Calculations on Pt2TiAl [P63/mmc] with DFT-r2SCAN yield a magnetic moment of 0.00 μB per atom.
With DFT-r2SCAN, we obtain for KNaLiTlF6 [P21] a magnetic moment of 0.00 μB per atom.
Calculations on Mg15PdHf16N32 [I-4m2] with DFT-r2SCAN yield a magnetic moment of 0.00 μB per atom.
Calculations on Sn2TeSe [R3m] with r2SCAN+rVV10 yield a magnetic moment of 0.00 μB per atom.
Calculations on ZrSnN2 [R3m] with DFT-HSE06 yield a magnetic moment of 0.00 μB per atom.
Calculations on La15Pt44B16 [P4/mmm] with DFT-r2SCAN yield a magnetic moment of 0.00 μB per atom.
Calculations on Fe12SiO4(PO4)7 [P1] with r2SCAN+U (remark: the magnetic order is undecided) yield a magnetic moment of 0.02 μB per atom.
With r2SCAN+rVV10, we obtain for La9C48O8 [P-3m1] a magnetic moment of 0.06 μB per atom.
With r2SCAN+U, we obtain for PbMo3O6(PO4)2 [P21/m] a magnetic moment of 0.00 μB per atom.
Calculations on Ba2ZnWO6 [R-3m] with r2SCAN+rVV10 yield a magnetic moment of 0.00 μB per atom.
Calculations on Ca4TiSn3O12 [R-3] with DFT-r2SCAN yield a magnetic moment of 0.00 μB per atom.
Calculations on Pd4InGa3 [R3] with DFT-r2SCAN yield a magnetic moment of 0.00 μB per atom.